Computed values

compound & symmetry & system & theory & remark & result \\
\hline
CaScBi$_2$(10$\bar{1}$0) surface & No. 166 & 12.2 Å film & r²SCAN & - & surface energy σ 0.78 J/m^2 \\
Ba2FeTaO6 & Fm-3m & - & PBEsol+DMFT & not the ground state & maximum PM-phase persistent d-shell moment 4.717 μ_B; maximum short-time (τ = 0) d-shell moment 4.743 μ_B \\
Mg$_2$CuAs$_2$O$_8$(001) surface & No. 2 & 18.6 Å film & HSE & - & magnetic moment per atom 0.08 μB per atom \\
Ta$_4$Re$_2$MoIr & No. 47 & - & WC & doubtful: it includes the strain energy of another functional's geometry & energy of mixing ΔE$_{mix}$ (reference states: Ta$_4$Mo$_3$Ir and Ta$_4$Re$_3$Ir, both in space group Pmmm) -17.12 meV per atom \\
monoclinic Mo₂ReSe₈W & Pm, No. 6 & 2D sheet, 3 layers & r2SCAN+D3(BJ) & - & average distance from each atom to its closest neighbor 2.515 Å; thickness between the outermost atoms 16.23 Å; mean interlayer d-spacing 6.454 Å \\
AsP$_5$ & No. 8 & ultrathin sheet, 2 layers & sX-LDA & - & calculated minimum vertical band gap 0.965 eV \\
ZrTiSiGe & Pm & (010) surface, 16.6 Å film & vdW-DF3-opt2 & doubtful: it includes the strain energy of another functional's geometry & surface energy σ 1.89 J/m^2 \\
Mg$_2$Rh$_2$Al & No. 127 & Pb incorporated on the Mg sublattice, 1 in 12 & r²SCAN & - & unit cell dimension a 6.311 Å; cell length c 4.156 Å; mean distance between the dopant and its 15 nearest neighbours 3.079 Å; relative change in mean atomic volume 1.120 % \\
Pd4InGa5 & Cm & - & SevenNet-l3i5 (machine-learned potential) & - & aggregate shear-wave velocity V$_S$ 1.326 km/s; elastic-constant Debye temperature T$_D$ 172.6 K \\
ZrGeSSe$_3$ & No. 36 & ultrathin sheet, 1 layer & r2SCAN+D3(BJ) & - & ionisation energy 5.39 eV \\
GeO$_2$ & No. 82 & Al incorporated on the Ge sublattice, 1 in 12 & rMS-RPBEl & - & net magnetic moment of the simulation cell (spin only) 1 μ_B; maximum site-projected spin moment 0.395 μ_B \\
WCuAl(0001) surface & No. 151 & 10.6 Å film & r²SCAN & - & workfunction 4.56 eV \\
IrAsTe & No. 198 & O incorporated on the As sublattice, 1 in 8 & optB88-vdW & doubtful: the moment doesn't fit the electron count, so bands are partly filled on this k-mesh & calculated highest occupied to lowest unoccupied eigenvalue gap 0.000 eV \\
Ni$_4$Pd & No. 71 & - & HSEsol & - & atomic volume 11.8 Å^3/atom \\
Ca$_2$AlNbO$_6$ & No. 14 & neutral Nb vacancy defect, 40-atom cell, from the pure elements & r²SCAN & - & E$_f$ 17.49 eV \\
OsBiSe(100) surface & No. 14 & 12.0 Å film & HSE & - & surface energy σ 1.15 J/m^2 \\
B7N4P3 & Cm & sheet, 1 layer & PET-MAD-S 1.6+D3(BJ) (machine-learned potential) & - & heat of formation -0.43 eV atom⁻¹ \\
MnNi$_5$Sb & No. 123 & Fe incorporated on the Mn sublattice, 1 in 4 & BEEF-vdW & - & N(E) within ~0.4 eV of E$_F$ 0.811 states/eV per atom; spin polarization near the Fermi level 6.32 %; net magnetic moment of the simulation cell (spin only) 18.39 μ_B; maximum site-projected spin moment 3.308 μ_B \\
Rb$_2$TeBr$_4$I$_2$(101) surface & No. 87 & 12.7 Å film & r²SCAN & - & ionisation energy 6.12 eV \\
Co$_2$GaGe$_2$(0001) surface & No. 164 & 18.9 Å film & HSE & doubtful: it includes the strain energy of another functional's geometry & surface energy σ 1.32 J/m^2 \\
In$_2$GaAl$_2$As$_5$(100) surface & No. 5 & 18.5 Å film & HSE & - & ionisation energy 4.98 eV \\
InRhF6 & R-3 & Mn substituting for Rh, 1 in 4 & AM05 & doubtful & net magnetic moment of the simulation cell (spin only) 4 μ_B \\
HfFe$_2$Ge & No. 225 & neutral Hf vacancy defect, 32-atom cell & DFT-LDA & doubtful: the moment doesn't fit the electron count, so bands are partly filled on this k-mesh & net magnetic moment of the simulation cell (spin only) 8.767 μ_B; maximum site-projected spin moment 1.234 μ_B \\
Fe$_3$O$_4$ & No. 38 & B incorporated on the Fe sublattice (site 1 of 2), 1 in 18 & HSE & doubtful: it includes the strain energy of another functional's geometry & substitution energy -0.31 eV \\
L12 ZrRh$_3$ & - & - & v2-sregTM & - & N(E) within ~0.4 eV of E$_F$ 0.888 states/eV per atom \\
BaMn$_2$Bi$_2$(101) surface & No. 139 & 12.9 Å film & GGA-PBEsol & not the ground state & magnetic moment per atom 1.20 μB per atom \\
trigonal BaO₆PdSb & P312, No. 149 & - & mBEEF & - & N(E) within ~0.2 eV of E$_F$ 0.821 states/eV per atom \\
TiCuSn$_4$(101) surface & No. 124 & 4.2 Å film & GGA-PBEsol & - & average distance from each atom to its closest neighbor 2.660 Å; film thickness t from the outermost nuclear positions 2.732 Å; min. internuclear distance 2.548 Å \\
TiAl$_7$ & No. 10 & - & GGA-PBEsol & - & N(E) within ~0.4 eV of E$_F$ 0.485 states/eV per atom \\
Ir3PtAl4 & P4/mmm & (110) surface, 8.2 Å film & HISS & - & N(E) within ~0.2 eV of E$_F$ 0.326 states/eV per atom \\
YNiCu & - & (110)-oriented film, about 9 Å thick (on the ordered crystal's own axes), with Ag for the outermost Cu & GGA-PBEsol & - & N(E) within ~0.2 eV of E$_F$ 0.624 states/eV per atom \\
Ca$_3$Mg$_2$In$_2$(100) surface & No. 71 & 9.3 Å film & HSE & doubtful: it includes the strain energy of another functional's geometry & surface energy σ 0.62 J/m^2 \\